Task: estimate the scalar-relativistic Hartree-Fock result for a pair of neutral Cu and Hf atoms in vacuum (zero of energy at infinitely separated atoms, lowest electronic state obtained) (remark: not checked against measurements).
Answer: V(r = 0.35 Å) 7434.9 eV, V(r = 0.4 Å) 4992.8 eV, V(r = 0.45 Å) 3473.1 eV, V(r = 0.5 Å) 2484.3 eV, V(r = 0.6 Å) 1329.6 eV and V(r = 0.7 Å) 719.8 eV

Q: What does scalar-relativistic r²SCAN give for a pair of neutral Se and Nb atoms in vacuum (zero of energy at infinitely separated atoms, lowest electronic state obtained) (remark: not checked against measurements)?
A: The V(r = 1.3 Å) is 46.60 eV, the V(r = 1.4 Å) is 28.85 eV, the V(r = 1.5 Å) is 16.93 eV, the V(r = 1.6 Å) is 8.927 eV, the V(r = 1.8 Å) is 0.032 eV and the V(r = 2 Å) is -3.610 eV.

Q: What does scalar-relativistic CCSD(T) give for a pair of neutral Ge and Sb atoms in vacuum (zero of energy at infinitely separated atoms, lowest electronic state obtained) (remark: not checked against measurements)?
A: The V(r = 1.4 Å) is 29.77 eV, the V(r = 1.5 Å) is 18.74 eV, the V(r = 1.6 Å) is 11.28 eV, the V(r = 1.8 Å) is 2.829 eV, the V(r = 2 Å) is -0.804 eV and the V(r = 2.2 Å) is -2.132 eV.

Task: estimate the scalar-relativistic CCSD(T) result for an isolated pair of neutral Nb and Lu atoms (lowest electronic state found, relative to the separate atoms) (remark: not checked against measurements).
Answer: V(r = 1.2 Å) 81.27 eV, V(r = 1.3 Å) 51.27 eV, V(r = 1.4 Å) 31.78 eV, V(r = 1.5 Å) 19.05 eV, V(r = 1.6 Å) 10.94 eV and V(r = 2 Å) -0.369 eV